Calculated properties

According to HSE, the (100) surface of Rb5H3Cl2 in C2/m (18.7 Å film) has a computed band gap of 2.80 eV. According to GGA-PBEsol, the (100) surface plane of In₄AlN₅ in I-4m2, No. 119 (6.9 Å film) (remark: doubtful: the cells may differ in a second way, such as a distortion that only some of them made, so their differences needn't come from the stated change) has a computed band gap of 0.63 eV. At the r²SCAN level, Fe₃Ir in Pmmn, No. 59 (remark: doubtful: it relaxed to a cell whose proportions differ from the given one's by over 8%) shows a computed band gap of 0.00 eV. At the rev-vdW-DF2 level, GaAlSeS in P3m1 shows a computed band gap of 1.30 eV.